First-principles data

formula; symmetry; system; theory; remark; surface energy γ [J m-2]; experiment
orthorhombic perovskite O3SnSr; #62; (001) facet, 5.8 Å thick layer; PBE+D3; doubtful: it includes the strain energy of another functional's geometry; 1.14; -
delta′-NTi2; #141; (001) facet, 8.8 Å thick layer; PW91; doubtful: it includes the strain energy of another functional's geometry; 1.96; -
CoNiSi2; #4; (100) facet, 4.5 Å thick layer; PET-OMAD-S (machine-learned potential); -; 1.50; -
ScSi4Zr3; #44; (100) facet, 7.6 Å thick layer; DFT-PBE; -; 2.15; -
RuSeTe; #31; (100) facet, 5.9 Å thick layer; DFT-r2SCAN; doubtful: it includes the strain energy of another functional's geometry; 1.23; -
Co4Cu; #71; (001) facet, 18.2 Å thick layer; DFT-r2SCAN; doubtful: it includes the strain energy of another functional's geometry; 2.69; -
Mn2NiPt; #47; (110) facet, 6.2 Å thick layer; DFT (LDA); doubtful; 2.65; -
ordered In0.4Ga0.2Al0.4Sb; #44; (100) facet, 6.8 Å thick layer; DFT (LDA); doubtful: it includes the strain energy of another functional's geometry; 0.62; -
Al4Li5; #164; (11-20) facet, 6.7 Å thick layer; DFT-PBE; -; 0.84; -
L12 LaPd3; Pm-3m; (111) surface, 4.9 Å film; DFT-PBE; -; 1.00; -
hcp Rh; P63/mmc; (0001) surface, 4.4 Å film; PET-OMat-S (machine-learned potential); -; 1.97; -
TiTaSi2; R-3m; (11-20) surface, 7.2 Å film; optB86b-vdW; doubtful: it includes the strain energy of another functional's geometry; 2.10; -
ordered W0.5Mo0.5; #74; (001) facet, 9.0 Å thick layer; DFT-PBEsol; doubtful: it includes the strain energy of another functional's geometry; 3.41; -
wurtzite InSb; P63mc; (10-10) surface, 8.0 Å film; SevenNet-0 (machine-learned potential); -; 0.29; -
rutile F2Mg; -; (001) facet, 7.6 Å thick layer; DFT-r2SCAN; doubtful: it includes the strain energy of another functional's geometry; 1.20; -
In; Im-3m; (110) surface, 13.1 Å film; PW91; doubtful: it includes the strain energy of another functional's geometry; 0.29; In (I4/mmm): mean surface energy 0.63 J/m² (generally measured just below the melting point)
NiPt; P-6m2; (11-20) surface, 5.4 Å film; MEAM (force field); -; 2.04; -
TiNbC2; R-3m; (11-20) surface, 7.7 Å film; DFT-PBEsol; -; 3.68; -
AlMn2Sb; #4; (100) facet, 14.8 Å thick layer; MACE-MPA-0 (machine-learned potential); -; 0.82; -
ordered Mg0.8Cd0.2Se; #160; (11-20) facet, 6.4 Å thick layer; DFT-PBE; -; 0.43; -
LaO8V2Y; #119; (100) facet, 10.9 Å thick layer; DFT-PBEsol; -; 0.49; -
ordered Ba0.5Sr0.5F2; #166; (11-20) facet, 8.6 Å thick layer; DFT-PBE; -; 0.41; -
Ge2MnNi2; #63; (001) facet, 14.4 Å thick layer; DFT-PBE; doubtful: it includes the strain energy of another functional's geometry; 0.67; -
TiW; #65; (010) facet, 9.1 Å thick layer; PET-OMAD-S (machine-learned potential); -; 2.40; -